DFT results

Q: What does r2SCAN give for Mg2ZrZn9 [R-3m]?
A: The density of states at the Fermi level is 0.40 per eV per atom.